ωB97M-V//ωB97X-D3(BJ) predicts that a ligand-exchange intermediate for ReF₆(g) + AlCl₃(g) → ReClF₅(g) + AlCl₂F(g) (doublet, with both the old and the new bonds) (remark: not checked against measurements; strong spin-orbit coupling is left out) has an enthalpy relative to the separated reactants at 298 K of -29.2 kJ/mol.